Task: estimate the DFT (r2SCAN) result for Cr2GaC MAX phase (space group P63/mmc) (-2% biaxial strain in the (0001) plane).
Answer: reflectance at 589 nm 45.76 %, refractive index at 589 nm 4.201, extinction coefficient κ (λ = 589 nm) 1.983, refractive index at 193 nm 2.089 and extinction coefficient κ (λ = 193 nm) 3.425

Q: What does DFT (r2SCAN) give for cubic LaCoO3 (space group Pm-3m)?
A: The reflectance at 589 nm is 30.21 %, the refractive index at 589 nm is 1.537, the extinction coefficient κ (λ = 589 nm) is 1.540, the refractive index at 193 nm is 2.269 and the extinction coefficient κ (λ = 193 nm) is 1.098.

Task: estimate the DFT (r2SCAN) result for NiO (space group P3m1).
Answer: reflectance at 589 nm 43.68 %, refractive index at 589 nm 1.651, extinction coefficient κ (λ = 589 nm) 2.167, refractive index at 193 nm 1.680 and extinction coefficient κ (λ = 193 nm) 1.070
Measurements on NiO (bunsenite) find a refractive index of 2.37 (at 671 nm, mineral, lithium light).

Q: What does DFT-PBEsol give for MnCo5Al4 (space group P4/mmm) (under an applied pressure of 5 GPa)?
A: The reflectance at 589 nm is 54.47 %, the refractive index at 589 nm is 3.145, the extinction coefficient κ (λ = 589 nm) is 3.232, the refractive index at 193 nm is 2.078 and the extinction coefficient κ (λ = 193 nm) is 2.017.

Q: What does DFT-PBEsol give for Rb2In2PbSn (space group P4mm) (remark: doubtful)?
A: The reflectance at 589 nm is 44.06 % and the extinction coefficient κ (λ = 589 nm) is 2.182.

Task: estimate the DFT-PBEsol result for Sr2LuInTe4 (space group P2/m).
Answer: reflectance at 589 nm 34.73 %, refractive index at 589 nm 3.661, extinction coefficient κ (λ = 589 nm) 0.843, refractive index at 193 nm 1.000 and extinction coefficient κ (λ = 193 nm) 2.027

Task: estimate the HSE06+BSE result for BaZnO2 (space group P4/nmm).
Answer: reflectance at 589 nm 13.51 % and refractive index at 589 nm 2.162

Q: What does DFT (r2SCAN) give for Nb4W5Ta (space group P4/mmm)?
A: The reflectance at 589 nm is 54.31 %, the refractive index at 193 nm is 1.094 and the extinction coefficient κ (λ = 193 nm) is 3.420.

Q: What does WC give for HfRhIn5 (space group P4/mmm)?
A: The reflectance at 589 nm is 54.55 %, the refractive index at 589 nm is 3.221, the extinction coefficient κ (λ = 589 nm) is 3.245, the refractive index at 193 nm is 0.824 and the extinction coefficient κ (λ = 193 nm) is 2.410.

Task: estimate the DFT (r2SCAN) result for ZrNbGe2 (space group P-6m2) (under an applied pressure of 5 GPa).
Answer: reflectance at 589 nm 43.19 %, refractive index at 589 nm 3.188, extinction coefficient κ (λ = 589 nm) 2.215, refractive index at 193 nm 1.946 and extinction coefficient κ (λ = 193 nm) 1.972

Task: estimate the DFT-PBEsol result for Mn3C (space group Pnma) (remark: doubtful: two programs disagree under PBEsol).
Answer: reflectance at 589 nm 66.30 %, extinction coefficient κ (λ = 589 nm) 4.712 and extinction coefficient κ (λ = 193 nm) 2.563

Q: What does DFT (r2SCAN) give for TaVSi6C8 (space group Pm) ([100] axis strained uniaxially by -1.5%)?
A: The reflectance at 589 nm is 28.80 %, the refractive index at 589 nm is 3.263, the extinction coefficient κ (λ = 589 nm) is 0.396, the refractive index at 193 nm is 2.862 and the extinction coefficient κ (λ = 193 nm) is 1.352.

Q: What does DFT (r2SCAN) give for In6N3P2As (space group Pmm2)?
A: The reflectance at 589 nm is 34.50 %, the refractive index at 589 nm is 3.516, the extinction coefficient κ (λ = 589 nm) is 1.038, the refractive index at 193 nm is 1.282 and the extinction coefficient κ (λ = 193 nm) is 1.999.

Task: estimate the DFT (r2SCAN) result for HgPbSe (space group P4/nmm) (remark: doubtful).
Answer: reflectance at 589 nm 47.08 %, refractive index at 589 nm 4.786 and extinction coefficient κ (λ = 589 nm) 1.642

Task: estimate the DFT-PBEsol result for HfTa4C3N (space group Cm) ([100] axis strained uniaxially by +1%).
Answer: reflectance at 589 nm 58.71 %, refractive index at 589 nm 3.255 and refractive index at 193 nm 2.219

Q: What does DFT (r2SCAN) give for A15 Nb3Si (space group Pm-3n) (+2.4% (111) biaxial strain)?
A: The reflectance at 589 nm is 57.84 %, the refractive index at 589 nm is 3.855, the extinction coefficient κ (λ = 589 nm) is 3.606, the refractive index at 193 nm is 1.917 and the extinction coefficient κ (λ = 193 nm) is 2.489.

Q: What does DFT-PBEsol give for CaMnO2 (space group P4/mmm) (fixed CaFeO2 cell)?
A: The reflectance at 589 nm is 27.93 %, the refractive index at 589 nm is 1.543, the extinction coefficient κ (λ = 589 nm) is 1.448, the refractive index at 193 nm is 1.721 and the extinction coefficient κ (λ = 193 nm) is 1.060.

Task: estimate the DFT (r2SCAN) result for Sn2PN3 (space group P21).
Answer: reflectance at 589 nm 35.69 %, refractive index at 589 nm 3.483, extinction coefficient κ (λ = 589 nm) 1.252, refractive index at 193 nm 2.166 and extinction coefficient κ (λ = 193 nm) 1.980

Task: estimate the DFT (r2SCAN) result for V7Ni (space group I4/mmm).
Answer: reflectance at 589 nm 64.96 %, refractive index at 589 nm 2.637, extinction coefficient κ (λ = 589 nm) 4.108, refractive index at 193 nm 0.709 and extinction coefficient κ (λ = 193 nm) 2.359

Q: What does DFT (r2SCAN) give for HfNb2TiO8 (space group P2/m)?
A: The reflectance at 589 nm is 6.993 %, the refractive index at 589 nm is 1.717, the extinction coefficient κ (λ = 589 nm) is 0.045, the refractive index at 193 nm is 1.870 and the extinction coefficient κ (λ = 193 nm) is 1.009.

Task: estimate the DFT-PBEsol result for Ga3AlN2As2 (space group Pm).
Answer: reflectance at 589 nm 32.37 %, refractive index at 589 nm 3.570, extinction coefficient κ (λ = 589 nm) 0.480, refractive index at 193 nm 1.691 and extinction coefficient κ (λ = 193 nm) 2.520

Task: estimate the r2SCAN-L result for VS2 (space group Fmm2).
Answer: reflectance at 589 nm 44.09 %, refractive index at 589 nm 3.615, extinction coefficient κ (λ = 589 nm) 2.137, refractive index at 193 nm 1.043 and extinction coefficient κ (λ = 193 nm) 1.736

Task: estimate the DFT (LDA) result for HgS (space group P63/mmc).
Answer: reflectance at 589 nm 28.67 %, refractive index at 589 nm 2.957, extinction coefficient κ (λ = 589 nm) 0.960, refractive index at 193 nm 1.729 and extinction coefficient κ (λ = 193 nm) 1.776
In the lab, HgS (vermilion, P3121) shows a refractive index of 2.9 (pigment, visible light).

Task: estimate the rev-vdW-DF2 result for SnC6Si (space group Amm2) (+2% uniaxial strain along [010], other dimensions held) (remark: doubtful: the k-mesh, or the interpolation on it, may be too coarse).
Answer: reflectance at 589 nm 17.82 %, refractive index at 589 nm 2.088 and extinction coefficient κ (λ = 589 nm) 0.792

Q: What does DFT (r2SCAN) give for TiP-type HfAs (space group P63/mmc)?
A: The reflectance at 589 nm is 53.50 %, the refractive index at 589 nm is 2.665, the refractive index at 193 nm is 2.127 and the extinction coefficient κ (λ = 193 nm) is 2.332.

Task: estimate the DFT (r2SCAN) result for HfZr2Pt4As4 (space group Pm).
Answer: reflectance at 589 nm 48.68 %, refractive index at 589 nm 4.025, extinction coefficient κ (λ = 589 nm) 2.474, refractive index at 193 nm 2.085 and extinction coefficient κ (λ = 193 nm) 1.983

Task: estimate the DFT (r2SCAN) result for normal spinel MgAl2O4 ([111] axis strained uniaxially by -0.75%).
Answer: reflectance at 589 nm 6.519 %, refractive index at 589 nm 1.686, extinction coefficient κ (λ = 589 nm) 0.000, refractive index at 193 nm 1.986 and extinction coefficient κ (λ = 193 nm) 0.099
Experimentally, unstrained MgAl2O4 (spinel, Fd-3m) has a refractive index of 1.72 (visible light).

Q: What does DFT (r2SCAN) give for Cu2SiSe3 (space group Cm) (ordered, space group Cm)?
A: The reflectance at 589 nm is 30.47 %, the refractive index at 589 nm is 3.186, the extinction coefficient κ (λ = 589 nm) is 0.897, the refractive index at 193 nm is 2.191 and the extinction coefficient κ (λ = 193 nm) is 1.994.

Task: estimate the OFR2 result for Mn3AuN (space group P-4m2) (+3% (110) biaxial strain).
Answer: reflectance at 589 nm 46.33 %, refractive index at 589 nm 3.113, extinction coefficient κ (λ = 589 nm) 2.507, refractive index at 193 nm 1.395 and extinction coefficient κ (λ = 193 nm) 1.935

Q: What does DFT (LDA) give for Mg3Lu4Ga (space group P4/mmm)?
A: The reflectance at 589 nm is 57.37 %, the refractive index at 589 nm is 2.360, the extinction coefficient κ (λ = 589 nm) is 3.295, the refractive index at 193 nm is 0.948 and the extinction coefficient κ (λ = 193 nm) is 2.131.

Q: What does rSCAN give for Ti3Au5 (space group P4/mmm)?
A: The reflectance at 589 nm is 49.03 %, the refractive index at 589 nm is 3.345, the extinction coefficient κ (λ = 589 nm) is 2.715, the refractive index at 193 nm is 1.391 and the extinction coefficient κ (λ = 193 nm) is 2.631.

Q: What does DFT (r2SCAN) give for AgCu2GaS4 (space group Pmn21) ([001] axis strained uniaxially by -1%)?
A: The reflectance at 589 nm is 3.846 %, the refractive index at 589 nm is 1.275, the extinction coefficient κ (λ = 589 nm) is 0.358, the refractive index at 193 nm is 2.239 and the extinction coefficient κ (λ = 193 nm) is 1.357.